DFT results

We ran r2SCAN on Sc3Si5 in contact with AlGaSb2(110) and found that its interface energy per unit area is 0.503 J/m2.